{"compound": "rhombohedral RbLi₂BiCl₆", "space_group": "R-3", "method": "EV93", "average ε_∞": 2.726, "n_∞ (orientational average)": 1.651, "linear birefringence (e-ray index minus o-ray index)": -0.152}
{"compound": "Al5P2AsSb2", "space_group": "R3m", "method": "GAM", "remark": "doubtful", "average ε_∞": 9.483, "n_∞ (orientational average)": 3.079}
{"compound": "triclinic Al₄GaN₃As₂", "space_group": "P1", "method": "DFT-PBEsol", "remark": "doubtful", "average ε_∞": 8.601, "n_∞ (orientational average)": 2.933}
{"compound": "monoclinic RbTlIn₂Cl₄", "space_group": "P2/m", "method": "DFT-PBEsol", "average ε_∞": 4.301, "n_∞ (orientational average)": 2.074}
{"compound": "cubic MgBe₃Po₄", "space_group": "P-43m", "method": "DFT-PBEsol", "remark": "doubtful", "average ε_∞": 8.928, "n_∞ (orientational average)": 2.988}
{"compound": "monoclinic NaLiPb₂S₃", "space_group": "Cm", "method": "DFT-PBEsol", "remark": "doubtful", "average ε_∞": 7.410, "n_∞ (orientational average)": 2.722}
{"compound": "rhombohedral CsRbI₂Cl₁₂", "space_group": "R-3m", "method": "DFT-PBEsol", "average ε_∞": 4.316, "lowest photon energy hν with α ≥ 10 μm⁻¹ [eV]": 2.226, "reflectance R at λ = 589 nm [%]": 29.39, "589 nm refractive index": 3.365, "k (589 nm)": 0.089, "193 nm refractive index": 1.310}
{"compound": "orthorhombic Fr₂TlTaO₄", "space_group": "Imm2", "method": "r2SCAN+D3(BJ)-ATM", "average ε_∞": 3.404, "n_∞ (orientational average)": 1.845}